Calculations on N_C at the C core of the vacancy-type Frank partial dislocation in silicon carbide (P6_3mc) (4H, 1/4[0001] Burgers vector, ⟨11-20⟩ line, (0001) fault, lowest core configuration found, one defect per 12.3 Å of dislocation line) with HSE06 on r²SCAN geometries (remark: not checked against measurements) yield a most stable charge state (at the core, Fermi level at mid-gap) of 1 e and a most stable charge state (in the bulk, Fermi level at mid-gap) of 1 e.
Calculations on Se substituting for N at a mixed (a+c) threading dislocation in gallium nitride (P6_3mc) (b = 1/3⟨11-23⟩, line direction [0001], slip plane (1-100), lowest-energy core found, one defect every 10.4 Å along the line) with HSE06 on r²SCAN geometries (remark: not checked against measurements) yield a most stable charge state (at the core, Fermi level at mid-gap) of 1 e, a most stable charge state (in the bulk, Fermi level at mid-gap) of 1 e, a transition level above the bulk valence band (+1/0, at the core) of 1.69 eV and a transition level above the bulk valence band (0/-1, at the core) of 2.17 eV.
With HSE06 on r²SCAN geometries, we obtain for an extra Ni atom in amorphous SiO2 of ordinary density, built by bond switching (Fermi level at mid-gap) (remark: not checked against measurements; the glass is a bond-switching model) a most stable charge state of 1 e.
With PBEsol on r²SCAN geometries, we obtain for an extra Ru atom in amorphous ZrSiO4 (Fermi level at mid-gap) (remark: not checked against measurements; a learned potential made the glass) a most stable charge state of 1 e.
Calculations on Ti substituting for Ge at the Lomer dislocation in germanium (Fd-3m) (Burgers vector 1/2⟨110⟩, line along ⟨110⟩, glide plane (001), core structure: 5/7 ring, one defect per 16.1 Å of line) with HSE06 on r²SCAN geometries (remark: not checked against measurements; an electronic state is unsure; the crystal between the cell's cores is strongly sheared) yield a most stable charge state (at the core, Fermi level 12% of the way up the gap) of 0.00 e, a most stable charge state (in the bulk, Fermi level 12% of the way up the gap) of 0.00 e and a transition level above the bulk valence band (0/-1, in the bulk) of 0.38 eV.
Calculations on an extra Ni atom in amorphous Hf2Si2O5N2 (Fermi level at mid-gap) with PBEsol on r²SCAN geometries (remark: not checked against measurements; a learned potential made the glass) yield a most stable charge state of 0.00 e.
With PBEsol on r²SCAN geometries, we obtain for an additional Ag atom in organosilicate glass (SiCOH) with a 25% fraction of CH2 bridging groups (Fermi energy at midgap) (remark: not checked against measurements; the glass is a bond-switching model) a most stable charge state of 1 e.
With HSE06 on r²SCAN geometries, we obtain for an additional rhodium atom in the amorphous Al3O3N matrix (Fermi energy at midgap) (remark: not checked against measurements; a learned potential made the glass) a most stable charge state of 1 e.
Calculations on an additional indium atom in the amorphous Ta3N5 matrix (Fermi energy at midgap) with DD-PBE0 on r²SCAN geometries (remark: not checked against measurements; a learned potential made the glass) yield a most stable charge state of 3 e.
With HSE06 on r²SCAN geometries, we obtain for Li interstitial at the P-core 90° Shockley partial dislocation in indium phosphide (F-43m) (Burgers vector 1/6⟨112⟩, line along ⟨110⟩, glide plane (111), core structure: glide set, with the double-period reconstruction, one defect per 16.7 Å of line) (remark: not checked against measurements) a most stable charge state (at the core, Fermi level at mid-gap) of 1 e and a most stable charge state (in the bulk, Fermi level at mid-gap) of 1 e.
Calculations on an additional gold atom in the amorphous SiO2 matrix (Fermi energy at midgap) with r²SCAN (remark: not checked against measurements; a learned potential made the glass) yield a most stable charge state of 1 e.
With HSE06 on r²SCAN geometries, we obtain for interstitial H at the Cd core of the 30° Shockley partial in CdTe (F-43m) (Burgers vector 1/6⟨112⟩, line along ⟨110⟩, glide plane (111), core structure: glide set, unreconstructed, one defect per 18.5 Å of line) (remark: not checked against measurements) a most stable charge state (at the core, Fermi level at mid-gap) of -1 e, a most stable charge state (in the bulk, Fermi level at mid-gap) of 1 e and a transition level above the bulk valence band (+1/-1, in the bulk) of 1.34 eV.
With r²SCAN+rVV10 on r²SCAN geometries, we obtain for an additional nickel atom in the amorphous Nb2O5 matrix (Fermi energy at midgap) (remark: not checked against measurements; a learned potential made the glass) a most stable charge state of 2 e.
Calculations on an additional platinum atom in the amorphous Si2N2O matrix (Fermi energy at midgap) with r²SCAN+rVV10 on r²SCAN geometries (remark: not checked against measurements; a learned potential made the glass; the guest binds to a flaw of the glass in some cells) yield a most stable charge state of 0.00 e.
Calculations on an additional iridium atom in the amorphous Ta3N5 matrix (Fermi energy at midgap) with r²SCAN+rVV10 on r²SCAN geometries (remark: not checked against measurements; a learned potential made the glass) yield a most stable charge state of 3 e.
With HSE06 on r²SCAN geometries, we obtain for Ga-site Mn at a perfect (undissociated) screw dislocation in gallium arsenide (F-43m) (Burgers vector 1/2⟨110⟩, line along ⟨110⟩, core structure: glide set, reconstructed with a double period, one defect per 16.0 Å of line) (remark: not checked against measurements) a most stable charge state (at the core, Fermi level at mid-gap) of -1 e, a most stable charge state (in the bulk, Fermi level at mid-gap) of -1 e, a transition level above the bulk valence band (0/-1, at the core) of 0.32 eV and a transition level above the bulk valence band (0/-1, in the bulk) of 0.09 eV.